Computed values

* CuNi$_3$Sn$_2$, thin (001)-oriented layer, ~13 Å thick ({001} of the parent tetragonal lattice), outermost Sn replaced by In: PBEsol+SOC DOS within ~0.2 eV of E$_F$ 0.690 states/eV per atom